Calculated properties

lanthanum samarium chromium oxide (La3SmCr4O12) in Pm was studied in r2SCAN+U, where its bulk modulus B equals 188 GPa.